When orthorhombic Ag4Pd5Sm (Cmmm, #65) is calculated with r2SCAN, the formation energy is -0.37 eV/atom.
When BaPdC2 (P41) is calculated with r²SCAN+rVV10, the formation energy is -0.20 eV/atom.
When Cs$_{3}$Ag$_{2}$GaS$_{4}$ (P2$_{1}$/c) is calculated with r²SCAN+rVV10, the formation energy is -0.98 eV/atom.
When Ba$_{3}$PCl$_{3}$ (Pm$\bar{3}$m) is calculated with r²SCAN+rVV10, the formation energy is -2.38 eV/atom.
We ran r2SCAN on ReIr (P$\bar{6}$m2) and found that its formation energy is -0.21 eV/atom.
When ZnPt$_{3}$O$_{7}$ (Pnma) is calculated with r2SCAN, the formation energy is -0.76 eV/atom.
We ran HSEsol on Mg$_{2}$TaCu$_{3}$As$_{4}$ (P$\bar{4}$2m) and found that its formation energy is -0.37 eV/atom.
When ordered ZnSe$_{0.5}$S$_{0.5}$ (P$\bar{4}$m2) is calculated with r2SCAN, the formation energy is -0.91 eV/atom.